formula; space group; case; functional; remark; result
InGaSSe; #156; 2D slab, 4L; HSE06@PBE; -; calculated smallest direct gap 1.533 eV
MoTe₂; -; point defect V_Mo⁰ in a sheet, periodic cell with 36 atoms; GGA-PBEsol; -; "separation of the outermost nuclei along the surface normal 3.639 Å; average outward breathing displacement of the defect's nearest neighbours -0.122 Å; largest displacement of a host atom 0.131 Å"
Cu₂SO; -; 2D slab; PBE+D2; -; work function φ 5.03 eV
InAl₂GaSe₆; #8; 2D slab, 1L; DFT-LDA; doubtful; CBM depth below vacuum 5.53 eV